(001)-(2×1) surface of Si, clean away from the reaction site, reaction SiH2* → SiH* + H* (decomposition of an adsorbed fragment; the group's H moves to a surface Si atom that is bonded to its site) bridging neighbouring atoms of two dimers in one row (Ge and Ge), 2.36 nm² cell; HSE06-D3(BJ)//r²SCAN+rVV10 (remark: not checked against measurements; a state with two lone dangling bonds may have a lower, spin-polarized form); reaction energy (ΔE_rxn) 0.22 eV
gas-phase dissociative ionization e⁻ + EtCOMe → CH3CH2C(O)CH2 + H⁺ + 2 e⁻, parent molecule: 2-butanone; B2GP-PLYP-D3(BJ)//ωB97X-D3(BJ) (remark: this method's mean absolute error is over its lab check's limit); 0 K thermochemical limit for the reaction 17.60 eV
amorphous indium zinc oxide with an atomic In:Zn ratio of 5:1, O atom (neighbours Zn at 1.93 Å (which has 4 O), In at 2.08 Å (5 O), In at 2.30 Å (6 O); 2.66 Å from the defect) at an O vacancy (charge +1; the missing O was bonded to 3 In; nearest metals In at 2.0 Å, In at 2.0 Å, In at 2.3 Å, Zn at 3.4 Å and Zn at 3.5 Å); DFT-r2SCAN (remark: not checked against measurements; a learned potential made the glass; it may ionize in a larger cell; this form is never the stable one in HSE06); ¹⁷O Fermi contact term -49.6 MHz; oxygen-17 principal hyperfine parameter A of smallest magnitude -39.0 MHz; intermediate-magnitude principal value of the ¹⁷O hyperfine tensor -39.6 MHz; largest-magnitude principal component of the oxygen-17 hyperfine interaction -70.2 MHz
vacancy of S beside a vacancy of S across the layer in free-standing monolayer 2H-WS2; r²SCAN+rVV10 (remark: not checked against measurements); formation energy in the 0 charge state from α-S 5.97 eV; E_form of the neutral defect, W-rich 3.42 eV; E_form of the neutral defect, S-rich 5.97 eV
amorphous Si3N4 (NH2: 4.3 nm⁻², NH: 4.3 nm⁻²), I atom (in a molecule with no bond to the surface; accepting an H bond from N) of intact adsorbed SiH2I2, coverage 0.86 per nm²; PBEsol ΔSCF on r²SCAN+rVV10 geometries (remark: not checked against measurements; one small patch, and a learned potential made the glass; the surface is metastable, as it has a lower form; partly dissociated, with a bond stretched by over 18%); ΔBE(I 3d5/2) vs. I bonded to Si in SiH2I2(g) -4.38 eV
the aqueous conversion of [Zn(NH3)(H2O)5]²⁺ (octahedral, singlet) to [Zn(NH3)(H2O)4]²⁺ (trigonal bipyramidal, singlet), balanced by liquid water; ωB97M-V/SMD//B3LYP-D4 with no outer waters (remark: not checked against measurements); ΔG⦵ at 25 °C 8.1 kJ/mol
polar orthorhombic (Pca21) ZrO2 with C on 3.12% of the cation sites, stress-free, one quasi-random Zr31CO64 cell; DFT (LDA) (remark: not checked against measurements); computed bandgap (counting any defect levels) 3.5 eV
gallium-doped Hf0.5Zr0.5O2 in the polar Pca2_1 phase, Ga on 6.25% of cation sites with compensating V_O on 1.56% of O sites, (111) film at -1% biaxial strain, one quasi-random Hf15Zr15Ga2O63 cell; DFT-r2SCAN (remark: not checked against measurements); mean static k value at fixed strain 26.5; out-of-plane static relative permittivity of the film, strain-clamped 28.5; ε_∞ (mean) 4.81; static relative permittivity ε_r along the long axis a at constant strain 20.2; b-axis static k value at fixed strain 26.2; static dielectric constant parallel to the polarization axis c at constant strain 33.0
amorphous WO3 with 4.1 OH per nm² (a model of tungsten's native oxide), reaction Ru(PhEt)(Et-chd) → C16H21Ru* + H* (by C-H scission; Ru(PhEt)(Et-chd) = (1-ethyl-1,4-cyclohexadiene)(ethylbenzene)ruthenium), 1.46 nm² cell; optB88-vdW//r²SCAN+rVV10 (remark: not checked against measurements; one patch of a glass that a learned potential made; the path runs on past a lower product); ΔE, separated reactants → adsorbed products -0.10 eV
the aqueous cleavage of the Al-O bond of Al(OH)2(H2O)-OAl(OH)2(H2O) (a cluster model of Al2O3) by HO2⁻ (keeping its O-O bond), 3 further explicit waters, etchant at 1 mol/L, a path on which the metal first binds the new group; B3LYP-D4/C-PCM (remark: this method missed its lab check; the metal has fewer neighbors than in many solids, so may react far more easily than its film; the metal may hold too few waters; ωB97M-V's barriers on metals are below measured ones; forms with a further bridge, which can be much lower, were left out); ΔG at 25 °C from the lower to the upper of the two points defining the ωB97M-V barrier 53.6 kJ/mol
low-density a-InGaZnO4 model with ρ = 4.75 g·cm⁻³, In atom (bonded to 5 O at 2.10 to 2.52 Å), defect-free, quenched sample 1; r²SCAN with semicore states (remark: such values missed their lab check, which had only other elements; a learned potential made the glass; the sign means little, as η is near 1); quadrupole coupling constant C_Q of ¹¹⁵In -145 MHz
hydroxylated m-ZrO2(-111) surface (4.5 bridging OH/nm²), reaction Hf(MeCp)2Me(OMe) → Hf(MeCp)2(OMe)* + Me* (Hf(MeCp)2Me(OMe) = methoxo(methyl)bis(methylcyclopentadienyl)hafnium), 1.33 nm² cell, gas at 10 Pa; transition-state theory on HSE06-D3(BJ)//r²SCAN+rVV10 (remark: r2SCAN+rVV10 missed its lab check on sticking probabilities; includes a rearrangement of the surface; with estimated vibrations); decadic logarithm of the rate coefficient in s⁻¹ for reaction out of the adsorbed state at 250 °C 3.5
pristine Rh(111), Cl atom (bonded to Ta, and to 2 Rh of the surface; one of 2 alike) of intact adsorbed TaCl5, coverage 1.01 per nm²; r²SCAN ΔSCF on r²SCAN+rVV10 geometries (remark: not checked against measurements); chemical shift ΔE_b of the Cl 2p3/2 photoelectron line against TaCl5 vapour (Cl on Ta, 2.32 Å from its non-hydrogen neighbour) once the substrate's work function before adsorption is added -1.70 eV; initial-state part of the Cl 2p3/2 shift (relative to Cl bonded to Ta in gaseous TaCl5, 2.32 Å from its heavy neighbour, after adding the adsorbate-free surface's work function) 1.01 eV; final-state (screening) part of the Cl 2p3/2 shift (relative to Cl bonded to Ta in gaseous TaCl5, 2.32 Å from its heavy neighbour, after adding the adsorbate-free surface's work function) -2.71 eV
conversion of adsorbed CH2C and adsorbed oxygen into adsorbed CHC and adsorbed OH on Mo(111); r²SCAN+rVV10//rev-vdW-DF2 (remark: the same calculation in rev-vdW-DF2 missed its lab check); energy barrier measured from the isolated adsorbed reactants 0.89 eV
pristine Cu(111), ordered monolayer of the alkyne C20H38 (R-C≡CH → RCC* + ½ H2, R = octadecyl), 5.21 molecules per nm², 2 per cell; optB88-vdW on rev-vdW-DF2 geometries (remark: not checked against measurements; noisy by about 0.05 eV); work function of the surface without the monolayer 5.11 eV
bare Ru(0001) surface, reaction HfCp(NMe2)3 → C11H22HfN3* + H* (by C-H scission; HfCp(NMe2)3 = (cyclopentadienyl)tris(dimethylamido)hafnium) at a full inhibitor layer of pivalic acid (bound by tBuCOOH → C5H9O2* + ½ H2; 3.8 per nm²), less one molecule per cell,, 1.57 nm² cell, gas at 10 Pa; transition-state theory on r²SCAN+rVV10 (remark: not checked against measurements; an unconfirmed saddle; the inhibitors move aside, over an unknown barrier; with estimated vibrations); Arrhenius E_a of the reaction from the adsorbed state at 250 °C 0.60 eV; lg(A/s⁻¹) for the forward reaction of the adsorbed reactant, T = 250 °C 8.4; decadic logarithm of the rate coefficient in s⁻¹ for reaction out of the adsorbed state at 250 °C 2.6; log10 of the rate constant of the reverse reaction in s⁻¹ at 250 °C 3.3; base-10 logarithm of the reactive sticking coefficient, 250 °C -10.4